Formula; Space group; System; Theory; Remark; Result
orthorhombic MgZrTiO5; No. 38; -; rigid-ion Morse (force field); -; volume 12.8 Å³/atom
hexagonal Bi2InGaO6; No. 187; P = 3 GPa; WC; -; mean electron effective mass 0.38 m_e
tetragonal tungstic oxide; No. 129; -; PET-OMat-S (machine-learned potential); doubtful; "shear modulus (Hill average) 124.4 GPa; Young's modulus (Hill average) 312.8 GPa; elastic constant C11 380.0 GPa; elastic constant C12 243.4 GPa; elastic constant C13 30.52 GPa; elastic constant C33 566.4 GPa"
hexagonal niobium dicarbide; No. 191; -; DFT-PBEsol; -; "resistivity times mean free path, ρλ (in the basal plane) 4.312 10⁻¹⁶ Ω m²; resistivity times mean free path, ρλ (along c) 4.009 10⁻¹⁶ Ω m²"
rhombohedral CdMnSSe; No. 160; -1% (0001) biaxial strain; DFT-PBEsol; -; volume 19.1 Å³/atom
orthorhombic SrCaAsI; No. 25; -; PET-OMat-S (machine-learned potential); -; "shear modulus (Hill average) 3.41 GPa; Young's modulus (Hill average) 9.66 GPa; Poisson's ratio (Hill average) 0.417; longitudinal speed of sound in a polycrystal 2.820 km/s; transverse speed of sound in a polycrystal 1.064 km/s; elastic Debye temperature 100.7 K"
orthorhombic FePtPdNi; No. 65; +1.5% biaxial (001) strain at constant perpendicular cell length; EAM (force field); -; "energy relative to the unstrained cell 7.502 meV/atom; mean in-plane stress, positive in tension 6.037 GPa"
tetragonal VZn2Ge; No. 123; -; DFT-PBEsol; -; formation energy -0.04 eV/atom